Compound; Symmetry; Method; Theoretical band gap [eV]
LiTlMnBr6; P312; r2SCAN+U+rVV10; 0.53
Ca2MgGa7; P-4m2, no. 115; r²SCAN; 0.00